At the LAK on r²SCAN geometries level, an O atom (bonded to 1 In, 1 Ga and 1 Zn; 3.93 Å from the defect) at an O vacancy (charge 0; the missing O was bonded to 2 In and 1 Zn; nearest metals In at 1.8 Å, In at 1.9 Å, Zn at 2.0 Å, Ga at 3.0 Å and Zn at 3.4 Å) in a-InGaZnO4 (cooling rate 3 K/ps) (remark: such values missed their lab check; a learned potential made the glass) shows a ¹⁷O quadrupolar coupling constant C_Q of 3.97 MHz.